| crystal | space group | method | formation energy per atom [eV/atom] |
|---|---|---|---|
| hexagonal potassium lanthanum sulfide | No. 194 | BEEF-vdW | -2.02 |